Task: estimate the DFT-r2SCAN result for a dilute Zr solute in HfRhSi (Pnma, orthorhombic).
Answer: dissolution energy of zirconium -1.78 eV, solution enthalpy ΔH_sol of Zr at the solid solubility limit 0.01 eV and relaxation volume of the Zr solute 1.0 Å^3

Q: What does DFT-r2SCAN give for a dilute Zr solute in ScTi3N4 (Cmmm, orthorhombic)?
A: The dissolution energy of zirconium is -2.65 eV, the solution enthalpy ΔH_sol of Zr at the solid solubility limit is 0.58 eV and the relaxation volume of the Zr solute is 5.7 Å^3.